| Crystal | Space group | Case | Method | E<sub>surf</sub> [J m-2] |
|---|---|---|---|---|
| A-site-ordered perovskite YCu<sub>3</sub>Fe<sub>4</sub>O<sub>12</sub> | - | (100) face, terminated by a half-occupied layer of Fe over 2 O | r²SCAN+U | 1.88 |
| L21 YAg<sub>2</sub>In | - | (100) face, terminated by a half-occupied layer of Ag over YIn | r²SCAN | 1.20 |
| rhombohedral K<sub>4</sub>CdCl<sub>6</sub> (potassium hexachlorocadmate) | R-3c | (11-20) face, terminated by 2 K over 2 Cl | r²SCAN+rVV10 | 0.26 |
| FeTiTaO6 | P42nm | (100) surface, ending in 3 O over FeTiTa | r²SCAN+U | 1.13 |